Within r²SCAN+rVV10, the InBiS3 (100) surface (space group No. 11) (S termination above InS, from the bulk band edges) is found to have an E_vac − E_VBM of 6.3 eV.
Within HSE06, the HgCu2SiTe3S (010) surface (space group No. 8) (CuTe termination above HgSiTeS, from the bulk band edges) is found to have an E_vac − E_VBM of 5.5 eV.
Within HSE06, the Zn5SeS4 (001) surface (space group No. 119) (half a layer of Zn termination above S, Zn, S, Zn, S, Zn and S, from the bulk band edges) is found to have an E_vac − E_VBM of 6.1 eV.
Within HSE06, the PtGeSe (100) surface (space group No. 29) (GeSe termination above Pt, from the bulk band edges) is found to have an E_vac − E_VBM of 5.7 eV.
Within HSE06, the SrGe2F6 (001) surface (space group No. 12) (Ge termination above F, from the bulk band edges) is found to have an E_vac − E_VBM of 6.9 eV.
The (10-11) surface of HgCd2O3 (space group R-3m) (ending in half a plane of O over Cd, from the bulk band edges) was studied in r2SCAN, where its E_vac − E_VBM equals 5.7 eV.
the CoMg2H5 (201) surface (space group No. 129) (2 H (out of CoH4) termination above half a layer of Mg, CoH2 (out of CoH4) and Mg2H2, from the bulk band edges) was studied in HSE06, where its E_vac − E_VBM equals 3.9 eV.
the CuGd2RbSe4 (011) surface (space group No. 63) (Cu termination above Se and Se, from the bulk band edges) was studied in r²SCAN+rVV10, where its E_vac − E_VBM equals 5.0 eV.
the Sc4SeS5 (100) surface (space group No. 12) (Sc termination above 2 S, from the bulk band edges) was studied in HSE06, where its E_vac − E_VBM equals 5.9 eV.
the MgBa2B6O12 (0001) surface (space group No. 148) (Ba termination above B3O6, from the bulk band edges) was studied in HSE06, where its E_vac − E_VBM equals 6.4 eV.
Within HSE06, the ZnCdSe2 (010) surface (space group No. 31) (CdSe termination above CdSe, from the bulk band edges) is found to have an E_vac − E_VBM of 6.1 eV.
Within HSE06, the Ge2Sb2Se5 (0001) surface (space group No. 164) (Se termination above Sb, from the bulk band edges) is found to have an E_vac − E_VBM of 5.0 eV.
the CdMgTeSe (11-20) surface (space group No. 160) (CdMgTeSe termination above CdMgTeSe, from the bulk band edges) was studied in r²SCAN+rVV10, where its E_vac − E_VBM equals 5.4 eV.
the BiAg3Te3 (10-10) surface (space group No. 148) (BiAg3Te3 termination above BiAg3Te3, from the bulk band edges) was studied in HSE06, where its E_vac − E_VBM equals 5.3 eV.
Within r2SCAN, the Ti3La6S14 (01-11) surface (space group No. 143) (half a layer of LaS termination above LaS and S, from the bulk band edges) is found to have an E_vac − E_VBM of 3.3 eV.
Within r²SCAN+U, the MoBaOF4 (110) surface (space group No. 57) (F termination above Ba, from the bulk band edges) is found to have an E_vac − E_VBM of 5.4 eV.
the NiCu2SiO5 (001) surface (space group No. 12) (O termination above 2 Cu, from the bulk band edges) was studied in r²SCAN+U, where its E_vac − E_VBM equals 5.7 eV.
Within r2SCAN, the VY3O7 (001) surface (space group No. 20) (Y termination above 3 O, from the bulk band edges) is found to have an E_vac − E_VBM of 4.2 eV.
the LiB13C2 (110) surface (space group No. 74) (B termination above C, from the bulk band edges) was studied in r2SCAN, where its E_vac − E_VBM equals 5.8 eV.
Within HSE06, the C18H16CdN14O2 (2-10) surface (space group No. 2) (H termination above H3N, from the bulk band edges) is found to have an E_vac − E_VBM of 6.7 eV.
Within HSE06, the CdAg2SiTeS3 (111) surface (space group No. 8) (S termination above Si, from the bulk band edges) is found to have an E_vac − E_VBM of 5.8 eV.
the Cu2PO4F (20-1) surface (space group No. 15) (O termination above F, from the bulk band edges) was studied in HSE06, where its E_vac − E_VBM equals 9.7 eV.
Within r2SCAN, the (10-10) surface of 2H-CuInO2 (space group P63/mmc) (ending in CuO2 over 2 In, from the bulk band edges) is found to have an E_vac − E_VBM of 5.2 eV.
the InSrAsO (11-20) surface (space group No. 186) (InSrAsO termination above InSrAsO, from the bulk band edges) was studied in HSE06, where its E_vac − E_VBM equals 4.5 eV.